Calculated properties

CuLa₂Si [R3m, rhombohedral] by HISS → density of electronic states g(E) within roughly 0.2 eV on either side of the Fermi level 0.581 states/eV per atom, mean Fermi speed 4.227 10⁵ m/s
Ru₂WNbTa₂ [Cmmm, orthorhombic] by WC → density of electronic states g(E) within roughly 0.2 eV on either side of the Fermi level 0.752 states/eV per atom
InZr₄Sc [Cmmm, orthorhombic], (010) slab, slab thickness = 21.2 Å by HISS → density of electronic states g(E) within roughly 0.2 eV on either side of the Fermi level 1.031 states/eV per atom
CuIrCa₄ [C2/c, monoclinic], (001) slab, slab thickness = 8.0 Å by DFT (PBEsol) → density of electronic states g(E) within roughly 0.2 eV on either side of the Fermi level 0.769 states/eV per atom
V4W5 [C2/m], (010) surface, 8.6 Å film by hybrid DFT (HSE06) → density of electronic states g(E) within roughly 0.2 eV on either side of the Fermi level 0.684 states/eV per atom
Ni₄SrP₂ [P4₂/mnm, tetragonal], (001) slab, slab thickness = 8.7 Å by r²SCAN+rVV10 → density of electronic states g(E) within roughly 0.2 eV on either side of the Fermi level 0.845 states/eV per atom
D023 Ag₃Mg [I4/mmm, tetragonal], (100) slab, slab thickness = 6.1 Å by r²SCAN+rVV10 → density of electronic states g(E) within roughly 0.2 eV on either side of the Fermi level 0.327 states/eV per atom
Sn₂Ga₃RhY₃, (10-10)-oriented slab, ca. 12 Å thick, in the ordered crystal's own setting, outermost Sn sites occupied by Ge by hybrid DFT (HSE06) → density of electronic states g(E) within roughly 0.2 eV on either side of the Fermi level 0.263 states/eV per atom
Pd₂AsTe, (11-20)-oriented slab, ca. 8 Å thick, outermost tellurium exchanged for selenium by DFT (r2SCAN) (remark: doubtful) → density of electronic states g(E) within roughly 0.2 eV on either side of the Fermi level 0.415 states/eV per atom
Y4BiTe3 [I4/mmm], (100) surface, 15.3 Å film by HSE12s → density of electronic states g(E) within roughly 0.2 eV on either side of the Fermi level 0.417 states/eV per atom
Al₂ZnNi₃ [P4/mmm, tetragonal], (110) slab, slab thickness = 4.1 Å by r²SCAN+rVV10 → density of electronic states g(E) within roughly 0.2 eV on either side of the Fermi level 0.621 states/eV per atom
B1 CeSb, (001) slab, slab thickness = 12.5 Å by optPBE-vdW → density of electronic states g(E) within roughly 0.2 eV on either side of the Fermi level 3.008 states/eV per atom, spin polarization P close to the Fermi level 89.51 %, largest local magnetic moment (spin contribution) 0.840 μ_B
CuV₃ [Cmmm, orthorhombic], (010) slab, slab thickness = 9.7 Å by rMS-RPBEl → density of electronic states g(E) within roughly 0.2 eV on either side of the Fermi level 1.042 states/eV per atom
Nb₂ZrHfSi₂ [I4mm, tetragonal], (100) slab, slab thickness = 5.7 Å by hybrid DFT (HSE06) → density of electronic states g(E) within roughly 0.2 eV on either side of the Fermi level 0.722 states/eV per atom
GaMg [P-6m2, hexagonal], (11-20) slab, slab thickness = 6.3 Å by DFT (r2SCAN) (remark: doubtful) → density of electronic states g(E) within roughly 0.2 eV on either side of the Fermi level 0.407 states/eV per atom
Pt₂TaS₃Se₃ [Cm, monoclinic], ultrathin sheet, 2 ML by rev-vdW-DF2 → density of electronic states g(E) within roughly 0.2 eV on either side of the Fermi level 0.507 states/eV per atom